DFT results

[r²SCAN] monoclinic Nb₂TiC₃ (C2/m): mean density of states in a window of roughly ±0.4 eV centred on E_F = 0.325 states/eV per atom
[SevenNet-0 (machine-learned potential)] trigonal Rh₂Co₃Ni (P3m1), (112̄0) slab, 3.9 Å film: surface energy = 2.21 J/m^2
[GGA-PBEsol] orthorhombic Pt₄Pd₃ (Immm), (010) slab, 5.9 Å film: mean density of states in a window of roughly ±0.2 eV centred on E_F = 1.999 states/eV per atom
[SG4] Sc3O (R-3c), (10-10) surface, 6.4 Å film: work function = 2.98 eV